Computed values

## solid Ru(C5H5)(CO)2Cl, molecular crystal, space group P21/c, 4 formula units per primitive cell
r2SCAN-D4//rev-vdW-DF2 results
remark: the same calculation in rev-vdW-DF2 missed its lab check on differences between like compounds
energy of sublimation in the static-lattice approximation: 96.3 kJ/mol
enthalpy of sublimation at 298 K: 90.8 kJ/mol
D4 vdW part of the vibrationless sublimation energy: 42.0 kJ/mol

## Σ75 (7-51)[11-2] symmetric tilt grain boundary in fcc Ag
DFT-r2SCAN results
remark: this method missed its lab check; a lower structure may exist
grain boundary energy: 0.413 J m-2
areal excess volume: 0.27 Å

## an O vacancy holding one H in amorphous Ga-Zn oxide (Ga:Zn = 1:2), charge -1, with H bonded to Zn at 1.65 Å, Zn at 1.66 Å, Ga at 2.18 Å, and 2.54 Å from the nearest O
DFT-r2SCAN results
remark: a learned potential made the glass; this method's wavenumbers just missed their lab check
frequency of the highest harmonic H mode: 1506 cm-1
Q_B(H): -0.47 e

## scission of surface-bound Si(CH3)2 into surface-bound SiCH3 and CH3 on Ru(0001)
rev-vdW-DF2 results
breaking Si-C bond distance at the TS: 2.28 Å
abs(ν_imag) at the TS, rigid slab: 155 cm-1
Q_ads^TS (Bader, net): 0.39 e
zero-point vibrational energy correction to the forward reaction barrier: -0.01 eV

## gas-phase dissociative ionization e⁻ + Si(CH2tBu)(OMe)3 → Si(CH2tBu)(OMe)2 + OCH3⁺ (rearranged) + 2 e⁻
r2SCAN-D4//ωB97X-D3(BJ) results
remark: not checked against measurements
minimum energy thermochemically required for the reaction at 0 K: 12.34 eV

## amorphous GaZnO_x (Ga/Zn = 5/1), O atom (bonded to 2 Ga and 1 Zn at 1.81 to 2.02 Å), defect-free, quenched sample 2
LAK on r2SCAN geometries results
remark: such values missed their lab check; a learned potential made the glass
¹⁷O quadrupolar coupling constant C_Q: 5.82 MHz

## monoclinic (P21/c) HfO2 with Lu on 12.5% of the cation sites and compensating vacancies on 3.12% of the O sites, stress-free, one quasi-random Hf28Lu4O62 cell
DFT-PBEsol results
remark: not checked against measurements
smallest of the three pseudocubic lattice parameters: 5.147 Å
length of the middle pseudocubic axis: 5.179 Å
pseudocubic long-axis length: 5.303 Å

## amorphous multicomponent oxide with In, Ga and Zn cations in a mole ratio of 3:1:2, In atom (neighbours O at 2.18, 2.19, 2.20, 2.26 and 2.38 Å; H at 1.79 Å; nearest metal Zn at 3.04 Å; 1.79 Å from the defect) at an O vacancy holding one H (charge +1; as H on metal; the missing O was bonded to 3 In; nearest metals In at 2.0 Å, In at 2.3 Å, In at 2.5 Å, Zn at 3.6 Å and In at 3.7 Å)
DFT-r2SCAN results
remark: not checked against measurements; a learned potential made the glass; without the cell's charged background, about 0.2 eV higher per unit of positive charge; with the core hole its sign may differ
In 1s binding energy shift without final-state effects, relative to the In average in the defect-free film: -0.04 eV
defect-induced initial-state shift in the In 1s binding energy of the same atom: 0.23 eV

## hydroxylated ZrO2 (monoclinic) (-111), 4.5 bridging OH/nm^2, reaction O-H* + HfCl4 → O-HfCl3* + HCl (first ligand exchange), 1.33 nm² cell
rev-vdW-DF2//r2SCAN+rVV10 results
remark: r2SCAN+rVV10 missed its lab check on barriers
energy of the transition state above the separated reactants: -1.84 eV
reverse barrier height with respect to an intermediate: 0.92 eV
energetic span δE, max(E_j − E_i) with state j after state i, desorption included: 1.15 eV

## SiCl2 transfer from adsorbed cyclo[CH(SiCl2)CHCHCHCH] to the Si-terminated IrSi(011) surface (indexed with b < a < c) to leave adsorbed Cp
rev-vdW-DF2 results
breaking Si-C bond distance at the TS: 2.56 Å
abs(ν_imag) at the TS, rigid slab: 322 cm-1
Q_ads^TS (Bader, net): -0.41 e
zero-point vibrational energy correction to the forward reaction barrier: -0.07 eV

## gas-phase reaction Al(CH3)3 + Si(OCH3)(OSiH3)3 → Al(OSi(OSiH3)3)(CH3)2 + C2H6, second reactant: a molecular model of a methoxy group; surface modeled: silica
transition-state theory with Eckart tunneling on PW6B95-D3(BJ)//ωB97X-D3(BJ) results
remark: not checked against measurements
log₁₀ of the rate coefficient in cm³ molecule⁻¹ s⁻¹ at 100 °C in the high-pressure limit: -37.9
log₁₀ of the rate coefficient in cm³ molecule⁻¹ s⁻¹ at 200 °C in the high-pressure limit: -33.2
log₁₀ of the rate coefficient in cm³ molecule⁻¹ s⁻¹ at 300 °C in the high-pressure limit: -30.1
log₁₀ of the rate coefficient in cm³ molecule⁻¹ s⁻¹ at 400 °C in the high-pressure limit: -27.9

## clean W(110), imidazole adsorbed, 1.13 nm² cell
transition-state theory on rev-vdW-DF2//r2SCAN+rVV10 results
remark: this method missed its lab check on desorption
Arrhenius activation energy of molecular desorption at 250 °C: 2.48 eV
log10 of the first-order rate constant for molecular desorption in s⁻¹ at 150 °C: -10.5
log10 of the first-order rate constant for molecular desorption in s⁻¹ at 250 °C: -4.8
log10 of the first-order rate constant for molecular desorption in s⁻¹ at 350 °C: -1.0
log10 of the first-order rate constant for molecular desorption in s⁻¹ at 450 °C: 1.7

## Co in P63/mmc, W on Co's site at the prismatic ⟨a⟩ edge dislocation, Burgers vector 1/3⟨11-20⟩, line along [0001], glide plane (1-100), one defect per 8.2 Å of line
RPBE results
shortest interatomic distance to W at the core: 2.48 Å
Löwdin atomic charge of W at the dislocation core: -0.10 e
Hirshfeld magnetic moment of W at the dislocation core: 0.56 μB
distance of the lowest-energy site from the dislocation core centre: 1.3 Å
ΔV/V (Voronoi) of its most favorable site in the clean core: 18.3 %

## GaN in P6_3mc, wurtzite structure, in shear on (0001) along [2-1-10], other stresses relaxed
HSE06 on r2SCAN geometries results
remark: on a coarse k-mesh that may miss the band edges
band gap at the r2SCAN maximum stress: 2.03 eV

## amorphous multicomponent oxide with In, Ga and Zn cations in a mole ratio of 4:2:3, O atom (neighbours Zn at 2.06 Å (which has 4 O), In at 2.14 Å (6 O), In at 2.15 Å (6 O), In at 2.20 Å (5 O)), defect-free, quenched sample 1
DFT-r2SCAN results
remark: not checked against measurements; a learned potential made the glass
O 1s binding energy shift without final-state effects, relative to the O average in the defect-free film: 0.20 eV

## the gas-phase dissociation Zr(OiPr)3⁻ → Zr(OiPr)2⁻ + OiPr
ωB97M-V//ωB97X-D3(BJ) results
remark: not checked against measurements
energy of dissociation at 0 K: 4.82 eV